DFT results

Formula & Symmetry & Case & Method & Result \\
\hline
alpha-zirconium & - & (0001) in-plane biaxial strain of +2%, no out-of-plane cell relaxation & GGA-PBEsol & in-plane ρλ product 15.89 10⁻¹⁶ Ω m²; ρλ along the c-axis 10.94 10⁻¹⁶ Ω m²; elastic strain energy 12.10 meV/atom; average of the two in-plane principal stresses (tension taken as positive) 4.068 GPa \\
LaCd2Ge2 & P-3m1 & - & r²SCAN & in-plane ρλ product 16.50 10⁻¹⁶ Ω m²; ρλ along the c-axis 15.41 10⁻¹⁶ Ω m²; ν$_{H}$ 0.328; longitudinal wave speed c$_{L}$ in a polycrystal 3.771 km s⁻¹; polycrystalline shear wave velocity 1.909 km s⁻¹; Debye temperature Θ$_{D}$ from the average sound velocity 217.8 K \\
AlB2-type magnesium diboride & - & under 10 GPa & DFT-LDA & in-plane ρλ product 7.931 10⁻¹⁶ Ω m²; ρλ along the c-axis 9.480 10⁻¹⁶ Ω m² \\
Y$_{2}$C (yttrium hypocarbide) & R$\bar{3}$m & - & GGA-PBEsol & in-plane ρλ product 14.60 10⁻¹⁶ Ω m²; ρλ along the c-axis 35.22 10⁻¹⁶ Ω m² \\
Ta$_{2}$NbCN$_{2}$ & P3m1 & - & GGA-PBEsol & in-plane ρλ product 9.687 10⁻¹⁶ Ω m²; ρλ along the c-axis 87.58 10⁻¹⁶ Ω m²; ν$_{H}$ 0.232; longitudinal wave speed c$_{L}$ in a polycrystal 7.016 km s⁻¹; polycrystalline shear wave velocity 4.143 km s⁻¹; Debye temperature Θ$_{D}$ from the average sound velocity 617.6 K \\
γ-molybdenum monocarbide & P$\bar{6}$m2 & - & r²SCAN & in-plane ρλ product 16.18 10⁻¹⁶ Ω m²; ρλ along the c-axis 20.14 10⁻¹⁶ Ω m² \\
HfMoN & P3m1 & using the HfMoC cell parameters & r²SCAN & in-plane ρλ product 14.07 10⁻¹⁶ Ω m²; ρλ along the c-axis 13.40 10⁻¹⁶ Ω m² \\
AlCu & R$\bar{3}$m & - & AM05 & in-plane ρλ product 6.916 10⁻¹⁶ Ω m²; ρλ along the c-axis 10.23 10⁻¹⁶ Ω m² \\